DFT results

Task: estimate the PET-MAD-S 1.6 (machine-learned potential) result for SrGa₂ (strontium digallide) (P6/mmm) (uniaxial strain ∥ [11̄00]: -1.5%).
Answer: energy difference ΔE with respect to the unstrained lattice 1.817 meV/atom and uniaxial stress (tension positive) -1.568 GPa

Q: What does DFT (PBEsol) give for chalcopyrite MgSiN2 (I-42d) (-3.6% biaxial strain in the (001) plane, other dimensions held)?
A: The energy difference ΔE with respect to the unstrained lattice is 38.57 meV/atom and the average of the two in-plane principal stresses (tension taken as positive) is -17.27 GPa.

Q: What does PET-MAD-S 1.6 (machine-learned potential) give for Ti₃Nb₂N₅ (Immm) (biaxially strained by -1% in the (001) plane)?
A: The energy difference ΔE with respect to the unstrained lattice is 3.012 meV/atom and the average of the two in-plane principal stresses (tension taken as positive) is -4.859 GPa.

Task: estimate the PBE+D3(BJ) result for BiNbBr₈ (C2/m) (biaxially strained by -1.5% in the (001) plane).
Answer: energy difference ΔE with respect to the unstrained lattice 1.693 meV/atom and average of the two in-plane principal stresses (tension taken as positive) -0.529 GPa

Q: What does MACE-MPA-0 (machine-learned potential) give for MnFeAl₂Sn₂ (P4̄m2) (biaxially strained by -3.6% in the (001) plane)?
A: The energy difference ΔE with respect to the unstrained lattice is 18.50 meV/atom and the average of the two in-plane principal stresses (tension taken as positive) is -4.984 GPa.

Task: estimate the MACE-MPA-0 (machine-learned potential) result for NiAs-type BaO (P63/mmc) (-0.5% biaxial strain in the (0001) plane).
Answer: energy difference ΔE with respect to the unstrained lattice 0.514 meV/atom and average of the two in-plane principal stresses (tension taken as positive) -0.763 GPa

Task: estimate the PET-OMat-S (machine-learned potential) result for Ba2CoWO6 (Fm-3m) (+1.5% biaxial strain in the (001) plane).
Answer: energy difference ΔE with respect to the unstrained lattice 2.262 meV/atom and average of the two in-plane principal stresses (tension taken as positive) 1.862 GPa

Q: What does PET-MAD-S 1.6+D3(BJ) (machine-learned potential) give for Ga3Al2As2Sb3 (Imm2) (+1.8% shear strain between [001] and [010])?
A: The energy difference ΔE with respect to the unstrained lattice is 1.178 meV/atom and the shear stress component is 0.799 GPa.

Q: What does MACE-MPA-0 (machine-learned potential) give for ScIn₂GaO₆ (R3) ((0001)-plane biaxial strain: +2.4%, cell clamped out of plane)?
A: The energy difference ΔE with respect to the unstrained lattice is 16.59 meV/atom and the average of the two in-plane principal stresses (tension taken as positive) is 8.710 GPa.

Q: What does DFT (PBEsol) give for CdZn₂O₃ (P6₃mc) (uniaxial strain ∥ [0001]: +0.8%)?
A: The energy difference ΔE with respect to the unstrained lattice is 0.287 meV/atom and the uniaxial stress (tension positive) is 1.083 GPa.

Q: What does PET-OMat-S+D3(BJ) (machine-learned potential) give for InGaSeTe (P3m1) (applied [0001]–[112̄0] shear of +2.25%)?
A: The energy difference ΔE with respect to the unstrained lattice is 0.389 meV/atom and the shear stress component is 0.197 GPa.

Q: What does CHGNet 0.3.0 (machine-learned potential) give for HfTiSi₂ (P2₁/m) ((001)-plane biaxial strain: +1.6%, cell clamped out of plane)?
A: The energy difference ΔE with respect to the unstrained lattice is 7.322 meV/atom and the average of the two in-plane principal stresses (tension taken as positive) is 4.487 GPa.

Task: estimate the PET-OMat-S (machine-learned potential) result for Si₂N₂O (disilicon dinitride oxide) (Cmc2₁) (+2% strain along [100], no Poisson relaxation).
Answer: energy difference ΔE with respect to the unstrained lattice 4.520 meV/atom and uniaxial stress (tension positive) 6.073 GPa

Q: What does SevenNet-l3i5 (machine-learned potential) give for LiNbO3-type InFeO₃ (biaxially strained by +2% in the (112̄0) plane) (remark: not the ground state)?
A: The energy difference ΔE with respect to the unstrained lattice is 6.523 meV/atom and the average of the two in-plane principal stresses (tension taken as positive) is 4.329 GPa.

Task: estimate the DFT (PBEsol) result for PtSn₄ (Ccce) (+3% strain along [001], no Poisson relaxation) (remark: doubtful: the k-mesh, or the interpolation on it, may be too coarse).
Answer: energy difference ΔE with respect to the unstrained lattice 8.275 meV/atom and uniaxial stress (tension positive) 3.738 GPa

Q: What does DFT (PBE) give for MgCdZnO₃ (P3m1) (uniaxial strain ∥ [11̄00]: +1.5%)?
A: The energy difference ΔE with respect to the unstrained lattice is 1.117 meV/atom and the uniaxial stress (tension positive) is 2.160 GPa.